monoclinic ZrO2 in P2_1/c, point defect Si_{Zr}, charge +1, spin 1/2, about C1 symmetry, nucleus: Zr with 7 O at 2.08 to 2.19 Å, 2.08 Å from the atom with the most spin
functional: r²SCAN on HSE06 geometries
remark: the isotropic part is numerically unsure by about 3 MHz; the isotropic part lacks core polarization; in a test radical the isotropic part was over 25% off the all-electron value
isotropic component of the ⁹¹Zr hyperfine tensor: 13.4 MHz

HfZrO4 in Pc, C_{O}–Vac_{O} complex, polar orthorhombic phase, Hf and Zr in alternate (001) planes, charge +1, spin 1/2, on the O site with 2 Hf and 2 Zr at a mean 2.19 Å and the O site with 2 Hf and 2 Zr at a mean 2.19 Å, about C1 symmetry, nucleus: Zr with 6 O at 2.06 to 2.37 Å and 1 C at 2.45 Å, 2.45 Å from the atom with the most spin
functional: HSE06
remark: this charge is never the stable one; the isotropic part is numerically unsure by about 3 MHz; the isotropic part lacks core polarization
isotropic component of the ⁹¹Zr hyperfine tensor: -21.6 MHz